First-principles data

- hexagonal YSi2, cell parameters taken from YGa2: PBEsol (remark: doubtful) ⟨d⟩ from the Si site to its 3 NNs 2.402 Å